Calculated properties

Formula  Space group  Case  Method  Remark  Result
Rh  Fm-3m  P trapped at a vacancy, vacancies in equilibrium, under 1 bar of P2, if no compound forms  r²SCAN  not checked against measurements; it has a very soft mode at the vacancy, so its vibrations are rough; beyond the dilute limit, so only a formal value  log10 of the equilibrium concentration of dissolved P in atoms per host atom at 100 °C 14.7; log10 of the equilibrium concentration of dissolved P in atoms per host atom at 400 °C 7.1; log10 of the equilibrium concentration of dissolved P in atoms per host atom at 800 °C 3.7
the Σ83 (119)[1-10] symmetric tilt grain boundary in rock-salt HfN  -  -  PBEsol + Landauer transport  the same calculation in r2SCAN missed its lab check on pure metals' clean boundaries; may depend on the cell's size  RA product 1.60 fΩ m²; mean probability of electron backscattering at the interface 63.4 %; Landauer–Büttiker conductance per unit area 0.3958 ×10¹⁵ S/m²
bare TiN(100)  -  reaction SiMe3(NEt2) → C7H18NSi* + H* (by C-H scission, with the H going to the surface's N; SiMe3(NEt2) = (diethylamino)trimethylsilane), 1.16 nm² cell  RPBE//r2SCAN+rVV10  r2SCAN+rVV10 missed its lab check on barriers  E_a from the adsorbed state 1.53 eV; ΔE_TS (vs. separated reactants) 2.41 eV
α-Si₃N₄  -  substitutional silver on the silicon site, Wyckoff 6c, CN = 4 (N), d_avg = 1.74 Å  r2SCAN with HSE06 band edges  such peaks were too low in GaN  emission peak energy for radiative electron capture in charge state -1 2.92 eV
Co_4 cluster supported on a WS₂ monolayer  -  most favorable lying-down configuration  r2SCAN+rVV10  -  shortest Co-Co bond length in the cluster 2.69 angstrom; closest contact with a surface S atom 1.98 angstrom; Bader net charge on the supported cluster (positive = electron-deficient) 1.55 e; net Hirshfeld spin moment of the cluster 4.3 μB; E_adh, frozen free-cluster reference (positive = bound) 5.10 eV
SiH₂F₂* dissociation to SiH₂F* + F* over the hexagonal MoSi₂(101̄1) surface with Si termination  -  -  r2SCAN+rVV10//rev-vdW-DF2  not checked against measurements; the surface itself rearranges; a pose with a barely broken bond is lower  reaction energy E_rxn, non-interacting separate adsorbates -0.48 eV
Si(100)-(2×1), with one H on each dimer atom  -  etch step (*Si)2(*SiH)SiH + CF2(g) → (*Si)2SiH-CF2-*SiH (CF2 inserting into the Si-Si dimer bond), 1.18 nm² cell  HSE06-D3(BJ)//r2SCAN+rVV10 with a CCSD(T) cluster correction  r2SCAN+rVV10 missed its lab check on barriers  intrinsic activation energy (relative to the adsorbed reactant) 0.84 eV; apparent activation barrier relative to the separated reactants 0.71 eV; activation barrier in the reverse direction 2.98 eV; overall energy barrier (largest energy rise from any state to any later state) 0.84 eV
a-InGaZnO (In:Ga:Zn = 4:2:3)  -  In atom (bonded to 5 O at 2.08 to 2.19 Å), quenched structure 1, no defects  HSE06 on r2SCAN geometries  such values missed their lab check, which had only other elements; a learned potential made the glass  indium-115 quadrupolar coupling C_Q 284 MHz
PtAl2  Fm-3m  interstitial Cl, most stable site, Cl taken from Cl2 gas  r2SCAN+rVV10 on rescaled r2SCAN geometries  not checked against measurements; a lower, broken-up form of the interstitial isn't counted  solution energy E_sol excluding zero-point energy 2.18 eV; zero-point-corrected dissolution energy (zero-point term from r²SCAN) 2.20 eV
RuF₃ on Al-terminated RuAl(100) with 7.4 C atoms per nm² preadsorbed  -  supercell area of 1.07 nm²  RPBE//rev-vdW-DF2  the same calculation in rev-vdW-DF2 missed its lab check on clean surfaces; the surface itself rearranges; the layer rearranges into a lower form than its reference; the layer has a lower arrangement that the search missed; the search may have missed a lower arrangement of the layer  E_ad (negative = bound) -5.28 eV
zinc sulfide (ZnS)  F4̄3m, cubic  shifted (110) antiphase boundary, after shear displacement parallel to the boundary plane, starting from the ideal structure  r²SCAN  not checked against measurements  fault energy per unit area 523 mJ/m²
Al₀.₇₅Sc₀.₂₅N (wurtzite), Y content 16.7% of cation sites  -  film orientation (0001), +1% biaxial strain, single quasi-random Al₂₈Sc₁₂Y₈N₄₈ supercell, mono-domain  GGA-PBEsol  the same calculation in r2SCAN+rVV10 missed its lab check  out-of-plane d33,f of a substrate-clamped film 19.36 pm/V